{"formula": "InGaZnO₄ in the amorphous state", "case": "O atom (bonded to 1 In, 1 Ga and 2 Zn; 2.99 Å from the defect) at interstitial H (charge +1; as a hydroxyl; nearest metals Ga at 2.4 Å, Zn at 2.5 Å, Zn at 2.7 Å, Zn at 2.8 Å and Ga at 3.0 Å)", "xc": "DFT-r2SCAN", "remark": "such values missed their lab check; a learned potential made the glass", "quadrupole coupling C_Q of ¹⁷O [MHz]": -2.43, "field-gradient asymmetry η": 0.86}
{"formula": "a-In–Ga–Zn–O with cation ratio In:Ga:Zn = 2:1:3", "case": "O atom (bonded to 1 In, 1 Ga and 2 Zn; to 1 In, 1 Ga and 1 Zn without the defect; 3.40 Å from the defect) at an O vacancy (charge 0; the missing O was bonded to 2 In, 1 Ga and 1 Zn; nearest metals Ga at 1.7 Å, In at 2.1 Å, In at 2.4 Å, Zn at 2.7 Å and Zn at 2.9 Å)", "xc": "HSE06 on r2SCAN geometries", "remark": "such values missed their lab check; a learned potential made the glass; it may ionize in a larger cell", "quadrupole coupling C_Q of ¹⁷O [MHz]": 3.12}
{"formula": "amorphous In-Zn-O with In:Zn = 1:5", "case": "O atom (neighbours Zn at 1.97 Å (which has 4 O), Zn at 1.98 Å (5 O), Zn at 2.07 Å (4 O), In at 2.16 Å (5 O); 2.86 Å from the defect) at an O vacancy (charge +2; the missing O was bonded to 2 In and 2 Zn; nearest metals In at 1.8 Å, Zn at 2.2 Å, Zn at 2.5 Å, In at 2.9 Å and Zn at 3.2 Å)", "xc": "HSE06 on r2SCAN geometries", "remark": "such values missed their lab check; a learned potential made the glass", "quadrupole coupling C_Q of ¹⁷O [MHz]": -3.65, "field-gradient asymmetry η": 0.31}
{"formula": "a-In–Ga–Zn–O with cation ratio In:Ga:Zn = 2:1:1", "case": "O atom (bonded to 1 Ga and 2 Zn; 3.28 Å from the defect) at interstitial H (charge -1; as a hydroxyl; nearest metals In at 2.4 Å, In at 2.6 Å, Zn at 2.6 Å, In at 2.6 Å and In at 3.3 Å)", "xc": "HSE06 on r2SCAN geometries", "remark": "such values missed their lab check; a learned potential made the glass; it may ionize in a larger cell; metals trap two of the electrons, and in HSE06 such forms are almost never as stable as charge +1", "quadrupole coupling C_Q of ¹⁷O [MHz]": 5.49}